[r2SCAN] amorphous phase of InGaZnO₄ (270 K/ps quench), O atom (neighbours Zn at 1.90 Å (which has 4 O), Zn at 1.98 Å (4 O), Zn at 2.01 Å (4 O), Zn at 2.04 Å (4 O); 2.97 Å from the defect) at an O vacancy holding one H (charge +1; as H on metal; the missing O was bonded to 2 In and 2 Zn; nearest metals In at 1.9 Å, In at 2.4 Å, Zn at 2.8 Å, Zn at 2.8 Å and Zn at 3.0 Å) (remark: such values missed their lab check; a learned potential made the glass): nuclear quadrupole coupling constant C_Q of ¹⁷O = 0.87 MHz, EFG asymmetry parameter η = 0.67